| compound | space group | method | result |
|---|---|---|---|
| hexagonal ISbSr$_2$ | P6$_3$/mmc, hexagonal | r2SCAN | enthalpy of formation -1.57 eV/atom |
| monoclinic B$_4$Na$_2$Rh$_3$Ru | C2, monoclinic | r2SCAN | volume 14.1 Å^3/atom |